DFT results

G0W0 from r2SCAN (with r2SCAN's spin-orbit coupling added) run on rhombohedral sodium niobium oxide (space group R3c, rhombohedral) finished: calculated lowest direct G₀W₀ quasiparticle gap including SOC = 4.60 eV, calculated difference between the direct and fundamental band gaps (G0W0+SOC) = 0.00 eV
G0W0 from r2SCAN (with r2SCAN's spin-orbit coupling added) run on beta-gallia finished: calculated lowest direct G₀W₀ quasiparticle gap including SOC = 4.94 eV, calculated difference between the direct and fundamental band gaps (G0W0+SOC) = 0.09 eV
G0W0 from r2SCAN (with r2SCAN's spin-orbit coupling added) run on rhombohedral ordered Cd0.8Zn0.2S (space group R3m, rhombohedral) finished: calculated lowest direct G₀W₀ quasiparticle gap including SOC = 2.43 eV, calculated difference between the direct and fundamental band gaps (G0W0+SOC) = 0.00 eV
G0W0 from r2SCAN (with r2SCAN's spin-orbit coupling added) run on monoclinic In5P3S3 (space group Cm, monoclinic) finished: calculated lowest direct G₀W₀ quasiparticle gap including SOC = 1.95 eV, calculated difference between the direct and fundamental band gaps (G0W0+SOC) = 0.00 eV
G0W0 from r2SCAN (with r2SCAN's spin-orbit coupling added) run on Zn5SeS4 (space group R3m) finished: calculated lowest direct G₀W₀ quasiparticle gap including SOC = 3.01 eV, calculated difference between the direct and fundamental band gaps (G0W0+SOC) = 0.00 eV
G0W0 from r2SCAN (with r2SCAN's spin-orbit coupling added) run on anti-Ruddlesden–Popper Ca4As2O (space group I4/mmm, tetragonal) finished: calculated lowest direct G₀W₀ quasiparticle gap including SOC = 2.72 eV, calculated difference between the direct and fundamental band gaps (G0W0+SOC) = 0.24 eV
G0W0 from r2SCAN (with r2SCAN's spin-orbit coupling added) run on monoclinic K2Zn2Se3 (space group C2/c, monoclinic) finished: calculated lowest direct G₀W₀ quasiparticle gap including SOC = 3.11 eV, calculated difference between the direct and fundamental band gaps (G0W0+SOC) = 0.00 eV
G0W0 from r2SCAN (with r2SCAN's spin-orbit coupling added) run on orthorhombic rubidium calcium tribromide (space group Pnma, orthorhombic) finished: calculated lowest direct G₀W₀ quasiparticle gap including SOC = 7.12 eV, calculated difference between the direct and fundamental band gaps (G0W0+SOC) = 0.00 eV
G0W0 from r2SCAN (with r2SCAN's spin-orbit coupling added) run on monoclinic BaSn3S4 (space group Pm, monoclinic) finished: calculated lowest direct G₀W₀ quasiparticle gap including SOC = 1.45 eV, calculated difference between the direct and fundamental band gaps (G0W0+SOC) = 0.01 eV
G0W0 from r2SCAN (with r2SCAN's spin-orbit coupling added) run on triclinic Mg3Ga2Se6 (space group P1, triclinic) finished: calculated lowest direct G₀W₀ quasiparticle gap including SOC = 3.25 eV, calculated difference between the direct and fundamental band gaps (G0W0+SOC) = 0.00 eV
G0W0 from r2SCAN (with r2SCAN's spin-orbit coupling added) run on monoclinic K2Sc2B2TeO10 (space group P21/c, monoclinic) finished: calculated lowest direct G₀W₀ quasiparticle gap including SOC = 6.10 eV, calculated difference between the direct and fundamental band gaps (G0W0+SOC) = 0.09 eV
G0W0 from r2SCAN (with r2SCAN's spin-orbit coupling added) run on Cd5Se4S (space group Cmc21) finished: calculated lowest direct G₀W₀ quasiparticle gap including SOC = 1.81 eV, calculated difference between the direct and fundamental band gaps (G0W0+SOC) = 0.00 eV
G0W0 from r2SCAN (with r2SCAN's spin-orbit coupling added) run on monoclinic Sn2(BF4)F3 (space group P21/c, monoclinic) finished: calculated lowest direct G₀W₀ quasiparticle gap including SOC = 7.45 eV, calculated difference between the direct and fundamental band gaps (G0W0+SOC) = 0.05 eV
G0W0 from r2SCAN (with r2SCAN's spin-orbit coupling added) run on triclinic AgZn3GaS5 (space group P1, triclinic) finished: calculated lowest direct G₀W₀ quasiparticle gap including SOC = 3.06 eV, calculated difference between the direct and fundamental band gaps (G0W0+SOC) = 0.00 eV
G0W0 from r2SCAN (with r2SCAN's spin-orbit coupling added) run on rhombohedral Ca6N2Te3 (space group R-3c, rhombohedral) finished: calculated lowest direct G₀W₀ quasiparticle gap including SOC = 3.29 eV, calculated difference between the direct and fundamental band gaps (G0W0+SOC) = 0.00 eV
G0W0 from r2SCAN (with r2SCAN's spin-orbit coupling added) run on tetragonal cadmium silicon diphosphide (space group I-42d, tetragonal) finished: calculated lowest direct G₀W₀ quasiparticle gap including SOC = 2.12 eV, calculated difference between the direct and fundamental band gaps (G0W0+SOC) = 0.00 eV